AlGaAu (space group P4mm, tetragonal) by optB88-vdW => calculated band gap 0.00 eV
Al2SeS (space group R3m), sheet, 2 layers by PBE+D3(BJ) => energy of cleavage 0.28 J/m^2
β-Ge3N4 (space group P63/m), (0001) surface, 6.2 Å film by SCAN => VBM depth below vacuum 6.49 eV
Ti2N2FBr (space group Pmm2), sheet, 2 layers by PBEsol (remark: doubtful) => VBM depth below vacuum 6.54 eV
NiPS₃, neutral point defect v(P) in a sheet, 30-atom supercell, elemental reference states by PET-OMat-S (machine-learned potential) => ΔE_f 0.88 eV
(010) SnSi₂N₄ surface (space group P2₁/m, monoclinic), t_film = 6.1 Å by HSE06@PBE => calculated lowest direct bandgap 1.818 eV
Al5Ga3As4Sb4 (space group Pm) by r²SCAN => hole effective mass (harmonic mean over directions) 0.177 m_0, energy of mixing ΔE_mix (reference states: Ga₂AsSb and Al₂AsSb, both in space group R3m) 13.47 meV atom⁻¹
(112̄0) NbTaLi₂O₆ surface (space group R3̄, rhombohedral), t_film = 7.7 Å by vdW-DF-C09 => electron affinity 4.12 eV